Computed values

Q: What does HSE06 (relaxed in HSE06) + transition-state theory with r²SCAN prefactors give for molecular H2 trapped interstitially in an amorphous In/Ga/Zn oxide, In:Ga:Zn = 2:2:1 (mean over sites beside voids) (remark: a learned potential made the glass; not checked against measurements)?
A: The log10 of the lowest-barrier reaction rate (per second) from H2 to metal-bound H and hydroxyl at 100 °C in charge state 0 is 3.6, the log10 of the lowest-barrier reaction rate (per second) from H2 to metal-bound H and hydroxyl at 250 °C in charge state 0 is 6.0 and the log10 of the lowest-barrier reaction rate (per second) from H2 to metal-bound H and hydroxyl at 400 °C in charge state 0 is 7.3.

Q: What does PBEsol + Boltzmann transport with a constant relaxation time give for 1T-Se2Ti (r2SCAN structure) (remark: the same calculation in r2SCAN missed its lab check on Hall coefficients for a constant mean free path; without dispersion, so weakly bound layers or chains may lie too far apart; it has a gap, or nearly one, in some functional, so may be no metal; the lattice has imaginary phonons at 295 K in one or more functionals; the mean Hall coefficient's sign depends on the scattering that is assumed; so anisotropic that a polycrystal's value can lie far from the mean)?
A: The ordinary RH at 295 K (H ∥ a, low-field limit, negative if electron-like) is -26.4 ×10⁻¹⁰ m³/C, the RH (ordinary, B → 0, B ∥ c, T = 295 K, negative if electron-like) is 53.2 ×10⁻¹⁰ m³/C and the direction-averaged ordinary low-field Hall coefficient RH at 295 K (negative for electrons) is 0.132 ×10⁻¹⁰ m³/C.

Task: estimate the B3LYP-D4/C-PCM with no outer waters result for the aqueous species TiF2(H2O)4²⁺ (octahedral, singlet).
Answer: highest vibrational wavenumber in the harmonic approximation 3797 cm-1

Q: What does ωB97M-V/SMD//B3LYP-D4 give for the aqueous cleavage of the Si-N bond of Si(NH2)2(OH)-NHSiH3 (a cluster model of silicon nitride) by NH2OH (by its O) (3 further explicit waters, etchant at 1 mol/L, associative path) (remark: this method missed its lab check)?
A: The ΔGRC relative to isolated reactants (T = 25 °C) is 20.7 kJ/mol, the Gibbs energy of activation Δ‡G for TS1 measured from the isolated reactants (formation of the Si-O bond, 25 °C) is 60.2 kJ/mol, the ΔG of the first intermediate (adduct) vs. separated reactants at 25 °C is 23.2 kJ/mol, the Gibbs energy ΔG of the 2nd intermediate (addition complex) relative to the infinitely separated reactants at 25 °C is -6.2 kJ/mol, the G_rel of the 3rd TS (2 H transfers, T = 25 °C, separated reactants as reference) is 57.2 kJ/mol and the G_rel of the 3rd intermediate (adduct, T = 25 °C, zero at isolated reactants) is 28.0 kJ/mol.

Q: What does HSE06-D3(BJ) on r²SCAN+rVV10 geometries give for a bilayer of PtSSe (S-Pt-Se from the bottom) on H-MoTe2 in AbA AbC stacking (sites lettered from the bottom, anions in capitals, strained to a common lattice) (remark: not checked against measurements)?
A: The electrostatic potential of the top vacuum region relative to the bottom one is 689.4 mV.

Task: estimate the r²SCAN+rVV10 result for a free-standing (-111) slab of monoclinic (P21/c) HfO2 with 6 cation layers (bare, doped with 1 Al for Hf and 1 F for O per 44 Å² cell, dopants in the middle layers) (remark: not checked against measurements).
Answer: minimum separation d_min between aluminum and fluorine atoms 1.91 Å and mean bond-vector change far from the dopant atoms 0.03 Å

Task: estimate the r2SCAN result for the CTB on (111) in cubic Ir [Fm-3m] (under 3% tensile strain along the plane's normal, counting the work against that constant stress) (remark: rough).
Answer: normal displacement across the fault (positive for expansion) 0.02 Å

Task: estimate the PBEsol on HSE06 geometries result for cobalt on the zinc site (CoZn) in wurtzite OZn [P63mc] (charge +1, spin 2, about Cs symmetry, nucleus: Zn with 4 O at 1.96 to 2.03 Å, 3.23 Å from the atom with the most spin, mean of 2 alike) (remark: not a gapped ground state in this method; the isotropic part lacks core polarization).
Answer: isotropic part of the zinc-67 hyperfine coupling 0.24 MHz and axial hyperfine parameter b(⁶⁷Zn) (where A∥ = a + 2b) 0.34 MHz

Q: What does rev-vdW-DF2 give for the CoSi(100) slab with one Mg atom substituted at the Co site 0.9 Å below its Co/Si-terminated surface (Mg relaxes off the site) (remark: this method missed its lab check on pure metals)?
A: The segregation energy relative to the equivalent site 4.3 Å below the surface (negative if this site is favored) is -1.68 eV.

Q: What does rev-vdW-DF2//r²SCAN+rVV10 give for the reaction H2O(g) → O(surface) + H2(g) on initially bare Rh(100), after adsorbing 7.0 O per nm² (1.15 nm² cell) (remark: r2SCAN+rVV10 missed its lab check)?
A: The cumulative average reaction energy up to this coverage, starting from zero is 0.37 eV.

Q: What does ωB97M-V//r²SCAN+rVV10 give for N2O on Si(100)-(2×1) bearing a NH2–H pair on every dimer in the same-side (non-alternating) arrangement along the row (coverage 0.85 per nm², intact) (remark: not checked against measurements; at best metastable, as a reacted form is lower in r2SCAN+rVV10)?
A: The adsorption energy E_ads (negative = exothermic) is -0.23 eV.

Task: estimate the HSE06 result for low-density a-InGaZnO4 containing one V_O, ρ = 5.24 g cm⁻³ (mean over 4 sites with 2 Ga + 1 Zn around the O site) (remark: a learned potential made the glass; not checked against measurements).
Answer: smallest single-jump barrier for the vacancy to move, charge +2 0.52 eV